DFT results

When Rb2LaUSe4 in #10 is calculated with r2SCAN+rVV10, the VB1–VB2 splitting in the spin channel of the VBM is 0.01 eV. We ran r2SCAN+U+rVV10 on Tl3WI2Br6 in #2 and found that its VB1–VB2 splitting in the spin channel of the VBM is 0.20 eV. When Tl2U2S5 in Cmce is calculated with r2SCAN+rVV10, the VB1–VB2 splitting in the spin channel of the VBM is 0.07 eV. We ran r2SCAN meta-GGA on EuBiV2O8 in #119 and found that its VB1–VB2 splitting in the spin channel of the VBM is 0.12 eV. We ran r2SCAN+U on Ra2UO4 in #55 and found that its VB1–VB2 splitting in the spin channel of the VBM is 0.00 eV. When V2P3O10 in #11 is calculated with r2SCAN+U, the VB1–VB2 splitting in the spin channel of the VBM is 0.05 eV. When BaCo2Sn4O11 in #15 is calculated with r2SCAN+U, the VB1–VB2 splitting in the spin channel of the VBM is 0.06 eV. We ran r2SCAN+rVV10 on Tl2OsCl4F2 in #12 and found that its VB1–VB2 splitting in the spin channel of the VBM is 0.45 eV. We ran r2SCAN meta-GGA on PdGaCrO6 in #102 and found that its VB1–VB2 splitting in the spin channel of the VBM is 0.12 eV. We ran r2SCAN+U on Li4Cr3Sn2V3O16 in #1 and found that its VB1–VB2 splitting in the spin channel of the VBM is 0.04 eV. When GdMoO5 in #14 is calculated with r2SCAN meta-GGA, the VB1–VB2 splitting in the spin channel of the VBM is 0.00 eV. When CaGdCuTeSe2 in #63 is calculated with r2SCAN+rVV10, the VB1–VB2 splitting in the spin channel of the VBM is 0.13 eV. We ran r2SCAN+U on BaSrNi4V4O16 in #120 and found that its VB1–VB2 splitting in the spin channel of the VBM is 0.00 eV. When Cu5PdCl12 in #2 is calculated with r2SCAN+rVV10, the VB1–VB2 splitting in the spin channel of the VBM is 0.00 eV. When AlMoO4 in Cmmm is calculated with r2SCAN+U, the VB1–VB2 splitting in the spin channel of the VBM is 0.94 eV. We ran r2SCAN+U on Mn2SiO4 in #62 and found that its VB1–VB2 splitting in the spin channel of the VBM is 0.03 eV.